1. VO (001) surface [P4/nmm], 8.9 Å film: mBEEF (remark: doubtful) work function 3.35 eV
2. AlAu2La2 (101) surface [P4/mbm], 10.8 Å film: r2SCAN+D3(BJ)+SOC density of states within about 0.2 eV of the Fermi energy 0.658 states/eV per atom
3. MgGa2SnN4 [Pmm2]: hybrid DFT (HSE06) absorption edge at α = 10 μm⁻¹ 3.832 eV, optical reflectance for 589 nm light 16.86 %, real part of the complex refractive index at 589 nm 2.388, extinction coefficient k at 589 nm 0.102, real part of the complex refractive index at 193 nm 2.656, extinction coefficient k at 193 nm 0.823
4. cubic TiH2 (111) surface, 7.6 Å film: MACE-MPA-0 (machine-learned potential) surface formation energy 1.43 J/m²